Simulation summary

inward migration of nitrogen at the stepped (211) surface of iridium, 1.4 N atoms per nm², from the lowest-energy adsorption site to the lowest-energy subsurface site at depth ≤ 2.15 Å by BEEF-vdW + harmonic transition-state theory on rescaled rev-vdW-DF2 geometries and vibrations => log10 of the rate coefficient in 1/s at 200 °C -12.0, log10 of the rate coefficient in 1/s at 300 °C -7.7, log10 of the rate coefficient in 1/s at 400 °C -4.7
SiOCH model surface of methylated a-SiO₂ (2.8 Si-CH₃/nm², 1.4 OH/nm²), reaction Ru(chd)(CO)3 → Ru(chd)(CO)2* + CO (Ru(chd)(CO)3 = tricarbonyl(1,3-cyclohexadiene)ruthenium) at a full inhibitor layer of acetic acid (bound by AcOH + OH* → C2H3O2* + H2O; 0.7 per nm²), 1.45 nm² periodic slab, gas held at 10 Pa by transition-state theory on r2SCAN+rVV10 (remark: not checked against measurements; an unconfirmed saddle; one patch of a glass that a learned potential made; the slab may have a lower form; with estimated vibrations) => Arrhenius activation energy referenced to the adsorbed state at 250 °C 1.51 eV, log10(A / s⁻¹) for the reaction from the adsorbed state at 250 °C 13.7, log k (base 10, k in s⁻¹) for the surface reaction from the adsorbed state at 250 °C -0.8, log10(k_rev/s⁻¹) at 250 °C 11.7, log10 of the reactive sticking probability at 250 °C -14.4
the gas-phase oxidative addition Co(CO)2(NO) + Si2H6 → Co(SiH3)2(CO)2(NO) by ωB97X-D3(BJ) => reactive silicon–silicon bond length in the second reactant 2.33 angstrom, Mayer bond order of the reacting Si–Si bond in the second reactant 0.95, Hirshfeld atomic charge of Si at the reaction center in reactant 2 0.2 e
amorphous CaMgSi2O6, reaction Si-O + H2O → Si-OH + H-O of one molecule with one Si-O bond, at one 1.61 Å bond picked for a low transition state, with the attacked Si bonded to 4 O, and the leaving O to 1 Si and 3 Ca at angles of 94°, 105° and 136° to the bond by r2SCAN on r2SCAN+rVV10 geometries (remark: not checked against measurements; a learned potential made the glass; other bonds change too; the search is unsure in glasses with a metal) => insertion energy of the intact molecule from the gas phase to a site beside the bond in the empty glass -0.59 eV
amorphous InGaZnO4 (cooled at 270 K/ps), O atom (bonded to 1 In and 2 Ga; to 1 In, 2 Ga and 1 Zn without the defect; 1.71 Å from the defect) at interstitial H (charge -1; as a hydroxyl; nearest metals Zn at 2.1 Å, Ga at 2.3 Å, Ga at 2.5 Å, In at 2.9 Å and In at 3.2 Å) by LAK on r2SCAN geometries (remark: such values missed their lab check; a learned potential made the glass; metals trap two of the electrons, and in HSE06 such forms are almost never as stable as charge +1; includes a lasting rearrangement of the glass; the sign means little, as η is near 1) => ¹⁷O C_Q -3.72 MHz
gas-phase dissociative electron attachment e⁻ + Sn(OH)(OiPr) → Sn(OH) + OiPr⁻ by r2SCAN-D4//ωB97X-D3(BJ) (remark: not checked against measurements) => thermodynamic energy threshold E_thr at 0 K 1.80 eV
AlF₂ adsorbed on the Al-terminated RuAl(100) surface by rev-vdW-DF2 => q_Bader(ads) -1.09 e, adsorption-induced work function shift Δφ for a surface area of 1.07 nm² per adsorbate 0.56 eV, harmonic ν_max of the adsorbate 407 cm⁻¹
freestanding (001)-oriented brookite (Pbca) TiO₂ film 6 cation layers thick, reference cell for hkl: 9.2 × 5.4 × 5.1 Å, adsorbate loading per face: 2 HCl per 50 Å² by r2SCAN+rVV10 (remark: not checked against measurements) => cation layer 1–2 spacing change vs. bulk (layer 1 at surface, avg. of both sides) -0.8 %, cation layer 2–3 spacing change vs. bulk (layer 1 at surface, avg. of both sides) 0.4 %, cation layer 3–4 spacing change vs. bulk (layer 1 at surface, avg. of both sides) 0.0 %
wurtzite GaN (space group P63mc), Ge on Ga's site next to a vacancy of Ga, charge 0, spin 1, about C1 symmetry, nucleus: N with 3 Ga at 1.92 to 1.93 Å, 3.6 Å from the atom with the most spin by r2SCAN on HSE06 geometries (remark: in a test radical the isotropic part was over 25% off the all-electron value) => isotropic part of the nitrogen-14 hyperfine tensor 29.7 MHz, dipolar hyperfine coupling T of ¹⁴N (A∥ = A_iso + 2T) 18.0 MHz
hydroxylated monoclinic HfO2(-111), with 2.3 terminal OH and 2.3 bridging OH per nm², surface O atom (bonded to 3 Hf, and to Hf of the adsorbate; 1.0 Å below the adsorbate-free surface's top heavy atom) beside the adsorbed product of the step O-H* + O-Hf(OMe)3* → (O)2Hf(OMe)2* + MeOH (earlier: Hf(OMe)4 monomer binds at O-H and loses OMe as MeOH), coverage 0.76 per nm² by HSE06 ΔSCF on r2SCAN+rVV10 geometries (remark: its lab check passed, but had no case like this; the product may have lower forms) => O 1s core-level binding energy (CLBE, from the surface's pre-adsorption vacuum level, aligned to one measured peak) 535.44 eV, ΔE_B(O 1s) relative to the substrate line 0.24 eV
chlorine-passivated Si(100)-2×1 surface with one chlorine atom on each dimer atom, etch step (*O)(*Si)(*SiCl)SiCl + HCl(g) → (*O)(*SiCl)SiCl2 + *SiH (HCl breaking the Si-Si back bond; O inserted in one of its back bonds), cell area 1.18 nm² by r2SCAN+rVV10 (remark: not checked against measurements) => E_ads = E(surface + reactant) − E(surface) − E(reactant) -0.16 eV, ΔE_rxn from isolated reactants to product -0.62 eV
clean (110)-oriented NiAl surface, C atom (bonded to 2 H, N and C; one of 2 alike) of intact adsorbed HNEt2, surface concentration Γ = 1.08 nm⁻² by RPBE ΔSCF on r2SCAN+rVV10 geometries (remark: its lab check passed, but had no case like this; the hole is probably overscreened in this small cell) => E_B(C 1s) (E_F = 0, calibrated to one experimental line) 286.01 eV